HSE06+D3(BJ) predicts that C18H14O2S2 (space group P-1) has a theoretical bandgap of 1.35 eV.
WC gives Ni7Cu2 intermetallic (space group C2/m) (constrained to the Pd7Cu2 lattice) a theoretical bandgap of 0.00 eV.
HSE06 predicts that titanium palladium silicide (TiPdSi) (space group P63mc) has a theoretical bandgap of 0.00 eV.
MN15-L predicts that CsMnC3N3 (space group Fm-3m) has a theoretical bandgap of 0.00 eV.
BLYP gives Ni3Pb intermetallic (space group Pm-3m) (constrained to the Pd3Pb lattice) a theoretical bandgap of 0.00 eV.
HSE06 predicts that Ruddlesden-Popper Ba2ZrO4 (space group I4/mmm) (+4.5% shear strain between [001] and [100]) has a theoretical bandgap of 4.62 eV.
PBEsol gives Tl2BiO5 (space group C2/c) (-2.25% uniaxial strain along [100]) a theoretical bandgap of 0.00 eV.
PBEsol gives magnesium copper molybdenum oxide (MgCuMo2O8) (space group P2) a theoretical bandgap of 0.00 eV.